CuNa₅O₄ in C2/m; r2SCAN+D3(BJ); lowest optical phonon at the zone centre (negative if imaginary) 125.7 cm⁻¹
Zn₂Cd₄S₃Se₃ in P3m1; LDA; volume 24 Å³/atom
Au₂BaSiS₃Se in P1; r2SCAN+D3(BJ)-ATM (remark: doubtful: it includes the strain energy of another functional's geometry); energy of formation -1.0 eV/atom
Al₅As₄Sb in Imm2; PET-OMAD-S (machine-learned potential); lowest optical phonon at the zone centre (negative if imaginary) 61.40 cm⁻¹; mean lattice thermal conductivity at 300 K 32.63 W/(m K); mean lattice thermal conductivity at 300 K with a single isotope of each element 32.89 W/(m K)
MgPb3SnSe5 in R3m, on the lattice of MgPb3SnS5; PBEsol; density of states within about 0.2 eV of the Fermi level 0.037 states/eV per atom
In2Ga2AsSb3 in P-4m2; PET-OMAD-S (machine-learned potential); shear modulus (Hill average) 23.78 GPa; Young's modulus (Hill average) 61.17 GPa; elastic constant C11 84.65 GPa; elastic constant C12 20.99 GPa; elastic constant C13 37.27 GPa; elastic constant C33 68.74 GPa
FeVF₆ in R3̄, (0001)-plane biaxial strain: -2%; HSE06 (remark: doubtful); computed band gap 2.5 eV
HgCd₂Se₃ in Cc, under biaxial strain of +1.5% in the (001) plane, other dimensions fixed; MACE-MPA-0 (machine-learned potential); energy relative to the unstrained cell 3.763 meV/atom; mean in-plane stress, positive in tension 1.281 GPa